| crystal | symmetry | case | theory | remark | result |
|---|---|---|---|---|---|
| beta-Ga2O3 | C2/m | Ca on Ga's site next to Sn on Ga's site, charge +1, spin 1/2, on the Ga site with 6 O at a mean 2.00 Å and the Ga site with 6 O at a mean 2.00 Å, about C1 symmetry, nucleus: Ga with 6 O at 1.94 to 2.08 Å, 4.38 Å from the atom with the most spin | DD-PBE0 on HSE06 geometries | the isotropic part lacks core polarization | isotropic ⁶⁹Ga hyperfine coupling a -9.12 MHz; axial ⁶⁹Ga hyperfine coupling b (A∥ = a + 2b) 0.77 MHz |
| β-Si3N4(0001) with 6.0 Cl and 6.0 NH per nm² | - | etch step (*N)2(*NH)SiCl + HCl(g) → (*N)(*NH)SiCl2 + *NH (HCl breaking the Si-N back bond (to *N)), 1.50 nm² cell | r²SCAN+rVV10 | this method missed its lab check on barriers; a higher saddle may lie on the way; the product is barely a minimum; the saddle covers only a later part of the step; the saddle covers only part of the step; the saddle may be that of another motion | reverse barrier 0.01 eV |
| bare α-Al2O3(0001) | - | band of the Al-O stretch of O bonded to three Al and Hf (mixed with the motion of the slab's own bonds; antisymmetric Al-O stretch of O bonded to two Al and Hf; one mode per cell) at the reacting site before the step HfCl3* → HfCl2* + Cl* (earlier: HfCl4 dissociates at its bond to Cl), 1.4 nm² cell | GGA-PBEsol | not checked against measurements; other bonds also changed, which the equation doesn't show; less sure, as it couples to atoms that were held; rough, from few k-points | infrared intensity (per cell, summed over both in-plane directions) 470 km/mol |
| Cr-doped zinc-blende GaN (8.33% of cations replaced) | - | stress-free, Ga<sub>44</sub>Cr<sub>4</sub>N<sub>48</sub> SQS supercell, one configuration | DFT-LDA | not checked against measurements | energy relative to the wurtzite phase -9.3 meV per formula unit |
| ZB gallium monoarsenide | - | defect pair of gallium-site zinc and arsenic-site silicon (ZnGa–SiAs), charge -1, spin 1/2, about C3v symmetry, nucleus: As with 4 Ga at 2.45 to 2.48 Å, 3.95 Å from the atom with the most spin, mean of 3 alike | r²SCAN on HSE06 geometries | rough, as it's sensitive to the k-mesh | quadrupole coupling eQVzz/h of ⁷⁵As -6.93 MHz |
| bare tetragonal SrTiO3(001), TiO2-ended | - | ordered monolayer of the thiol C10H5F17S (R-SH → RS* + H*, R = 1H,1H,2H,2H-perfluorodecyl, H* on a surface anion), 1.65 molecules/nm², 1 per cell | BEEF-vdW on rev-vdW-DF2 geometries | this kind of calculation missed its lab check; such changes were mostly too negative | change in work function on coating (the step in the vacuum level, with no band bending) 0.25 eV |
| SiH<sub>3</sub>N(CH<sub>3</sub>)<sub>2</sub>(a) → SiH<sub>2</sub>N(CH<sub>3</sub>)<sub>2</sub>(a) + H(a) on CoSi<sub>2</sub>(110)-Co/Si | - | - | harmonic transition-state theory on optB88-vdW//rev-vdW-DF2 | the same calculation in rev-vdW-DF2 missed its lab check on barriers; it probably has a faster way to split; DFT didn't follow the whole path | log10 of the backward rate constant in s⁻¹ (300 °C, per site at unit coverages) 6.1; log10 of the reaction probability per collision from the gas (300 °C) 0.0 |
| 4H-carborundum | - | defect pair of interstitial nitrogen and silicon-site arsenic (N<sub>i</sub>–As<sub>Si</sub>), 4H polytype, charge 0, C1 symmetry, local vibrational mode: the 2nd highest of 2 | r²SCAN | may lie within the host's longitudinal optical band | isotope shift of the harmonic wavenumber (¹⁵N in place of ¹⁴N at the defect's N) -7.3 cm-1 |
| α-cristobalite SiO<sub>2</sub>(101) with OSiMe3 and OH coverages of 2.4 and 2.4 nm⁻² | - | S atom (bonded to C and Si of the surface) of reacted atomic S (turned into CH3S (with CH3 from the slab, on Si)), 0.61 nm⁻² coverage | r²SCAN ΔSCF on r²SCAN+rVV10 geometries | not checked against measurements; one of several forms of this termination; other products may be lower | core-level S 2p3/2 binding-energy shift (relative to S bonded to 2 H in gaseous H2S) -3.00 eV; initial-state part of the S 2p3/2 shift (relative to S bonded to 2 H in gaseous H2S) -1.08 eV; final-state (screening) part of the S 2p3/2 shift (relative to S bonded to 2 H in gaseous H2S) -1.92 eV |
| gaseous TaF4(NiPr2) | - | name: (diisopropylamido)tetrafluorotantalum | ωB97X-D3(BJ) | - | largest F-Ta-N angle 111 degrees |
| bare ZrN(100) | - | etch step *NH2 + *NH → *N + NH3(g) (NH3 forming from NH2 and a neighbouring NH; once the site has reacted with 3 HCl), 1.36 nm² cell | RPBE//r²SCAN+rVV10 | not checked against measurements; its electronic state is in doubt; the initial surface may have a lower form | reaction energy (to the separated products) -0.21 eV; reaction energy (to the adsorbed products, before desorption) -0.99 eV |
| product complex of the gas-phase protolysis Ni(Me-amd)2 + HCOOH → Ni(Me-amd)(HCOO) + HMe-amd | - | singlet; HMe-amd: N,N'-dimethylacetamidine, Me-amd: N,N'-dimethylacetamidinate | ωB97X-D3(BJ) | - | H-N distance (bond that the reaction forms) 1.03 Å; H-N Mayer bond order (bond that the reaction forms) 0.92 |
| luzonite-type Ga<sub>0.75</sub>Al<sub>0.25</sub>As | - | arsenic-site tin (SnAs), ordered phase of the alloy | HSE | not checked against measurements | transition level above valence band (0/-1) 0.40 eV; transition level below conduction band (0/-1) 1.27 eV |
| N<sub>2</sub>H<sub>4</sub>* → NH<sub>2</sub>NH* + H* on acac-precovered Ir(211) (1.6 acac/nm²) | - | 1.82 nm² cell, acac: acetylacetonate | optB88-vdW//rev-vdW-DF2 | the same calculation in rev-vdW-DF2 missed its lab check on clean surfaces' barriers; the layer rearranges into a higher form than its reference, and a lower one may exist; the layer has a lower arrangement that the search missed; the layer rearranges into a lower form than its reference; the search may have missed a lower arrangement of the layer | activation barrier from the adsorbed reactant 0.88 eV; reverse activation barrier from the separately adsorbed products 1.14 eV |
| perovskite SrZrO3 with 1 Mg for Zr and 2 La for Sr in 8 formula units | - | lowest arrangement found, stress-free, space group P1, pseudocubic axes a ≤ b ≤ c, single domain at 0 K and fixed strain | DFT-LDA | the same calculation in r2SCAN+rVV10 missed its lab check; the cell is polar, so this may be a frozen ferroelectric's response | mean static permittivity 30.5; static permittivity along a 31.7; static permittivity along b 30.2; static permittivity along c 29.5 |
| 2×1-reconstructed Si(100) surface with each dimer atom capped by a single hydrogen atom | - | reaction Si-H* + Ge2H6 → Si-GeH3* + GeH4 (ligand exchange on a hydrogen-ended surface; GeH3 = germyl), slab area 1.18 nm² per cell | HSE06-D3(BJ)//r²SCAN+rVV10 with a ωB97M-V cluster correction | not checked against measurements | adsorption energy before reaction (negative if bound) -0.51 eV; reaction energy (from the separated reactants to the separated products) 1.15 eV; reaction energy (from the separated reactants to the adsorbed products, before desorption) 0.91 eV; desorption energy of the gaseous product 0.23 eV |